Computed values

- Li5PS in P4/mmm, As substituting for P, 1 in 8: r2SCAN cell length a 4.074 Å, cell parameter along the c axis 5.996 Å, average bond length at the dopant site (12 nearest neighbors) 2.722 Å, relative change in mean atomic volume 0.610 %